DFT-r2SCAN gives the substitutional Al-Al pair on Cu sites in copper in Fm-3m (108-site supercell, pair separation 4.39 Å, lattice-site separation 4.37 Å, 2 common host neighbors) a relaxation volume change ΔV_rel on pairing of 0.1 Å^3, a maximum host-atom displacement of 0.02 Å, a QTAIM atomic charge q(Al) of 1.75 e, a minimum Al-Cu distance of 2.54 Å and a distance of the aluminum atom from its nominal lattice position of 0.01 Å.